First-principles data

compound & space group & case & method & remark & result \\
\hline
AsFr₂I₆Na & #225 & - & r²SCAN+rVV10 & - & net magnetic moment μ 0.00 μB/atom \\
Ba₂BeCl₆ & #225 & - & r²SCAN+rVV10 & - & net magnetic moment μ 0.00 μB/atom \\
Ba2PdBiS & P63/mmc & - & r²SCAN, from the Fermi surface & - & average plasma frequency 3.08 eV \\
BrCa₂P & #166 & - & r²SCAN+rVV10 & - & average volume per atom 26.7 Å³ per atom \\
HgLiO₃Tl & #12 & - & DFT (r2SCAN) & - & average volume per atom 13.3 Å³ per atom \\
Bi₂I₂Sn & #166 & - & HSE06 with spin-orbit coupling & - & SOC-included electronic gap at the HSE06 level 0.00 eV \\
K2TeS2 & Imm2 & - & r²SCAN+rVV10 & - & mass per unit volume 3.15 g cm⁻³; cohesive energy (E_coh) 3.05 eV atom⁻¹ \\
Li4ScTaO6 & Immm & - & DFT (r2SCAN) & - & formation energy -2.87 eV atom⁻¹ \\
O₆Ti₂Zr & #74 & - & DFT (r2SCAN) & - & calculated minimum direct energy gap 2.71 eV \\
GaHfMo₈ & #12 & without spin polarization & DFT (r2SCAN) & - & mass per unit volume 10.57 g cm⁻³; cohesive energy (E_coh) 5.46 eV atom⁻¹; N(EF) 0.736 per eV per atom \\
Cl₆Cs₂Pa & #225 & - & r²SCAN+rVV10 & - & formation energy -2.42 eV atom⁻¹ \\
FO₄SSb & #9 & - & DFT (r2SCAN) & - & average volume per atom 15.8 Å³ per atom \\
CaCdRh₃Sn & #156 & - & DFT (PBE) & - & average volume per atom 17.6 Å³ per atom \\
F₇InKLu & #38 & - & DFT (r2SCAN) & without LO-TO splitting & highest-frequency Γ mode without LO–TO splitting 543 cm-1 \\
Br₃F & #8 & - & r²SCAN+rVV10 & - & net magnetic moment μ 0.00 μB/atom \\
SrCa8P & P-3m1 & - & DFT (r2SCAN) & - & calculated VBM–CBM gap 0.00 eV \\